Simulation summary

beta-Ga2O3 [C2/m], Ca on Ga's site, on the Ga site with 6 O neighbours at a mean 2.00 Å, net spin 2 μB at charge +1 and 1 μB at charge 0, in a metastable form at charge 0
functional: HISS
remark: this method missed its lab check
transition level above valence band (+1/0): 1.06 eV
transition level below conduction band (+1/0): 4.33 eV

reaction Co(iPr-amd)2(g) + CH3CH(CH3)OH(g) → Co(s) + 2 HiPr-amd(g) + CH3C(CH3)O(g), HiPr-amd: N,N'-diisopropylacetamidine, iPr-amd: N,N'-diisopropylacetamidinate
functional: rev-vdW-DF2
remark: this method missed its lab check, putting depositions too far uphill
electronic reaction energy: -1.14 eV
reaction free energy with each gas at 1 bar (200 °C): -2.23 eV
reaction free energy with each gas at 1 bar (300 °C): -2.44 eV
reaction free energy with each gas at 1 bar (400 °C): -2.65 eV

β-Si3N4(0001) surface terminated with 6.0 OH and 6.0 NH per nm², band of the rock of CH3 bonded to Si (mixed with the torsion of OH bonded to Si; the 3rd highest in wavenumber of 3 such; 3 modes per cell) at the reacting site after the step O-H* + SiMe3(NMe2) → O-SiMe3* + HNMe2, 1.5 nm² cell
functional: r2SCAN+rVV10
remark: the product may have lower forms; less sure, as it couples to atoms that were held
share of the named motion in the band: 47 %

HNMe2 adsorbed on fluorinated MgO(111), with 13.1 bridging F per nm², coverage 1.09 per nm², intact
functional: r2SCAN+rVV10
remark: not checked against measurements
adsorption energy (negative if bound): -0.33 eV

InP, Ar_i defect, in the lowest form on its migration path
functional: r²SCAN
remark: a rival form or path lies close; this method missed its lab check
relaxation volume (charge 0): 25.8 Å³

rutile (TiO2), Pd_Ti defect, charge +2, spin 1, about Cs symmetry, nucleus: O with 3 Ti at 1.91 to 2.04 Å, 2.76 Å from the atom with the most spin, mean of 4 alike
functional: DD-PBE0 on HSE06 geometries
remark: a lower, rearranged state exists
isotropic ¹⁷O hyperfine coupling a: -1.34 MHz
axial ¹⁷O hyperfine coupling b (A∥ = a + 2b): -2.37 MHz
quadrupole coupling eQVzz/h of ¹⁷O: 1.22 MHz
net spin on the atom (in its Voronoi cell): 0.026 electrons

Ni(CO)3* on Al-terminated Ni2Al3(10-11)
functional: r2SCAN+rVV10//rev-vdW-DF2
remark: the same calculation in rev-vdW-DF2 missed its lab check; a bond is so stretched that an adsorbate may be little more than its pieces; some starts fell apart, so it may be short-lived
formation energy (against Ni(s), CH4(g), H2O(g) and H2(g)): 4.53 eV

single In adatom at a close-packed step of Pt(100)
functional: transition-state theory on PBEsol with r2SCAN+rVV10's prefactor
remark: the same calculation in r2SCAN+rVV10 missed its lab check on barriers; the prefactor is assumed, and may be tenfold off
rate per path of descending the step by exchange (25 °C): 1.1e-05 s⁻¹
rate per path of descending the step by exchange (100 °C): 0.038 s⁻¹
rate per path of descending the step by exchange (250 °C): 400 s⁻¹
rate per path of descending the step by exchange (400 °C): 67000 s⁻¹

antiparallel bilayer of CdI2-type ZnBr2 on ZrS2 midway between AbC AcB and AbC BaC stacking, sites lettered from the bottom, anions in capitals, strained to a common lattice
functional: rev-vdW-DF2
remark: not checked against measurements
electrostatic potential step (vacuum above minus below): 103.2 mV

AlH(CH3)2* dissociation to Al(CH3)2* and H* on the Al/Ni-terminated NiAl(110) surface at a preadsorbed PF3 coverage of 3.2 nm⁻², 0.94 nm² cell
functional: harmonic transition-state theory on rev-vdW-DF2
remark: this method missed its lab check on clean surfaces' barriers
log10 of the forward rate constant in s⁻¹ (200 °C): 12.9
log10 of the forward rate constant in s⁻¹ (300 °C): 13.0
log10 of the forward rate constant in s⁻¹ (400 °C): 13.1
log10 of the backward rate constant in s⁻¹ (300 °C, per site at unit coverages): 11.6
log10 of the reaction probability per collision from the gas (300 °C, if the layer doesn't block it): 0.0

zinc-blende ZnS [F-43m], C_S defect
functional: r²SCAN
remark: the spin is unsure; this charge state isn't settled
local moment on the C atom (charge +3, in its PAW sphere): 0.41 μB
local moment on the C atom (charge +2, in its PAW sphere): 0.65 μB
local moment on the C atom (charge 0, in its PAW sphere): 0.62 μB
local moment on the C atom (charge -1, in its PAW sphere): 0.31 μB

bare m-HfO2(001) surface, F atom (in F3Si; bonded to Si; one of 2 alike) of reacted SiF4 (split into F3Si (on Hf and O) and F (on Hf)), coverage 0.95 per nm²
functional: r2SCAN ΔSCF on r2SCAN+rVV10 geometries
remark: its lab check passed, but had no case like this; the surface is metastable, as it has a lower form; other products may be lower
core-level F 1s binding energy (from the vacuum level of the adsorbate-free surface, calibrated to one measured line): 693.18 eV